DFT results

| Crystal | System | Theory | Remark | Result |
|---|---|---|---|---|
| SnF4(001) | reaction Sn* + F* + SiCl4(g) → SnCl* + SiFCl3(g) at a top Sn atom (originally bonded to 6 F), periodic surface cell, 1.65 nm² in area | ωB97M-V//r²SCAN+rVV10 | not checked against measurements | ΔE_rxn for the ligand-uptake step -0.88 eV |
| thermal Ru ALD on Ru(0001) with RuCl4 as precursor and AlH3(N(CH3)3) as co-reactant | doses: 10 Pa for 2 s then 100 Pa for 10 s, with 5 s purges | a mean-field microkinetic model on r²SCAN+rVV10//rev-vdW-DF2 (worse than guessing on published processes) | this model missed its lab check; the precursor may be bound too weakly, as this method favours another spin; saturation is unsure, as dense layers rebuild the surface; no growth of Ru; that may be false, as this functional puts deposition too far uphill; not yet steady | net number of Ru atoms deposited per unit area per cycle at 100 °C 0.00 atoms/nm² |
| OH-terminated amorphous SiO2 (4.1 OH nm⁻²) | reaction O-H* + Ru(tmm)(CO)3 → O-Ru(CO)3(tmm·H)* (Ru(tmm)(CO)3 = tricarbonyl(trimethylenemethane)ruthenium) at a full inhibitor layer of (dimethylamino)trimethylsilane (bound by SiMe3(NMe2) + H* → SiC3H9* + C2H7N; 2.8 per nm²), less one molecule per cell,, 1.45 nm² surface unit cell, gas-phase pressure of 10 Pa | transition-state theory on HSE06-D3(BJ)//r²SCAN+rVV10 | not checked against measurements; one patch of a glass that a learned potential made; the product can fall back, so it assumes a further step that takes 1 s; the slab has a lower form; with estimated vibrations | log₁₀ of the net reaction rate per surface site (s⁻¹) at 150 °C, side reactions ignored -15.5; log₁₀ of the net reaction rate per surface site (s⁻¹) at 250 °C, side reactions ignored -14.8; log₁₀ of the net reaction rate per surface site (s⁻¹) at 350 °C, side reactions ignored -14.8 |
| gas-phase reaction H2O + cyclo[NHSiH2NHSiH2] → NH2SiH2NHSiH2OH | second reactant: a molecular model of a silazane ring of two Si; surface modeled: silicon nitride | ωB97M-V//ωB97X-D3(BJ) | not checked against measurements; a structure keeps a stray imaginary mode | ΔHr(T = 298 K) -133.6 kJ/mol; reaction Gibbs energy ΔrG at 100 °C and 1 bar -86.3 kJ/mol; reaction Gibbs energy ΔrG at 200 °C and 1 bar -73.2 kJ/mol; reaction Gibbs energy ΔrG at 300 °C and 1 bar -60.2 kJ/mol; reaction Gibbs energy ΔrG at 400 °C and 1 bar -47.2 kJ/mol |